DFT results

With DFT (PBE), we obtain for the (11-20) surface of trigonal GeSi2 in #156 (3.9 Å film, hydrogen-capped) an electron affinity of 2.67 eV.

With DFT (PBEsol), we obtain for orthorhombic CoTe2 in #58 a density of electronic states g(E) within roughly 0.4 eV on either side of the Fermi level of 0.731 states/eV per atom.

With PBE0, we obtain for orthorhombic ordered In0.75Ga0.25Te in #63 a calculated band gap of 1.14 eV.

With SevenNet-l3i5+D3(BJ) (machine-learned potential), we obtain for monoclinic La3O6Y in #6 a B0 of 115 GPa.

With DFT (PBEsol), we obtain for the (110) surface of orthorhombic BCoFe in #69 (5.4 Å film) a density of electronic states g(E) within roughly 0.2 eV on either side of the Fermi level of 0.901 states/eV per atom, a degree of spin polarisation around EF of -47.51 % and a highest spin moment of any atom of 2.666 μB.

Calculations on zinc-blende Si0.5Ge0.5 with GFN1-xTB (tight binding) yield a mean atomic volume of 23.1 Å3/atom.

With DFT (r2SCAN), we obtain for the neutral Ne_i defect in monoclinic GeO3Pb in #12 (30-atom cell) a calculated widest band gap in the vicinity of the Fermi level of 1.694 eV and a calculated energy separation between the highest filled and lowest empty states of 1.694 eV. As measured, GeO3Pb (phase not stated) has an optical gap of 3.94 eV (powder, nanostructure, flower-like microstructures of nanorods 100-300 nm wide, optical absorption edge).

Calculations on a sheet of SnBi2Se2Te2 in R3m (2 layers) with DFT (PBE) (remark: doubtful) yield a vacuum work function of 3.25 eV.

Calculations on the (11-20) surface of L11 PdPt (7.0 Å film) with EAM (force field) yield a surface energy of 2.21 J/m2.

Calculations on the (010) surface of AuIn2Sn2 in Fmm2 (9.7 Å film) with DFT (PBE) yield a calculated band gap of 0.00 eV.

Calculations on the (010) surface of monoclinic CdO2Pb in #11 (8.0 Å film) with DFT (PBEsol) yield an IP of 5.20 eV.

Calculations on the neutral H_i defect in rhombohedral GaInPSb in #160 (28-atom cell) with DFT (PBE) yield a density of electronic states g(E) within roughly 0.4 eV on either side of the Fermi level of 0.198 states/eV per atom.